Q: What does r2SCAN meta-GGA give for the monoclinic Mn3Ca8N8(201) surface (space group C2/m)?
A: The work function is 1.84 eV.

Q: What does r2SCAN meta-GGA give for orthorhombic RhZrGe (space group Pnma)?
A: The shear modulus is 87 GPa and the tensile modulus is 223 GPa.

Task: estimate the r2SCAN+rVV10, against HSE06's band edges result for substitutional Cu on the Mg site in tetragonal Cd3Mg2Se5 (space group I-4m2).
Answer: acceptor CTL w.r.t. VBM 1.48 eV and deepest defect level measured from the nearest band edge 0.77 eV

Q: What does r2SCAN meta-GGA give for the orthorhombic In9Mg2Sr3(001) surface (space group Immm)?
A: The E_surf is 0.63 J/m2.

Q: What does RPA, on RPBE's structures give for the (100) surface of rock-salt VC (space group Fm-3m) (sites: 1)?
A: The hydrogen adsorption energy in the random phase approximation is 0.37 eV.

Task: estimate the RPBE result for the (001) surface of BaCe2O4 (space group Pnma) (remark: on (001), N next to Ba, H to O).
Answer: RPBE dissociative adsorption energy of NH3 (adjacent fragments) -0.08 eV

Task: estimate the r2SCAN meta-GGA result for Sc3Cu4Si4 (space group Immm).
Answer: E_form -0.65 eV/atom

Q: What does r2SCAN meta-GGA give for a dilute Nb impurity in rhombohedral Zr3HfN4 (space group R-3m)?
A: The E_sol(Nb) is -1.35 eV, the solution energy of Nb at the solubility limit is 0.12 eV and the relaxation volume of the Nb solute is -1.5 Å³.